{"compound": "O vacancy near the interface of HfO2/SiO2 on the Si(001) substrate", "system": "0.1 Å into the amorphous HfO2 from interface 2, the first interface of SiO2 with HfO2, at a site bonded to 2 Hf + 1 Si", "method": "TASK", "remark": "one site in one model; the glass itself may hold the carrier; a nearby site is lower; a lower state of another sort isn't counted; the defect moves or rebonds away from this site; includes a wider rearrangement of the stack; not converged with the cell's size; a lower structure may be missing; the same calculation in HSE06 missed its lab check", "+2/0 trap level above the silicon valence band edge [eV]": 0.74}
{"compound": "Si dangling bond backed by two O and one Si near the SiO2/Si(111) interface", "system": "1.4 Å into the a-SiO2 from interface 1", "method": "HSE06 hybrid DFT", "remark": "one site in one model; one charge is only metastable; this method missed its lab check", "0/-1 trap level above the silicon valence band edge [eV]": 1.63}
{"compound": "N-vacancy defect near the interface between Si3N4 and Si(001)", "system": "3-coordinated site (all Si) in amorphous Si3N4, 4.3 Å away from interface 2", "method": "HSE06 hybrid DFT", "remark": "one site in one model; one charge is only metastable; this method missed its lab check", "0/-1 trap level above the silicon valence band edge [eV]": 1.43, "E_CBM(Si) − ε(0/-1) [eV]": -0.30, "0/-1 CTL referenced to the VBM of amorphous Si3N4 [eV]": 2.96, "(0/-1) charge transition level below the CBM of amorphous Si3N4 [eV]": 1.49}
{"compound": "interstitial H near the Si4O5N2/Si(001) interface", "system": "8.2 Å deep in the Si from interface 2, bonds to 2 Si at charge +1 vs. 1 Si at charge -1", "method": "TASK", "remark": "one site in one model; the same calculation in HSE06 missed its lab check", "+1/-1 trap level above the silicon valence band edge [eV]": 0.65}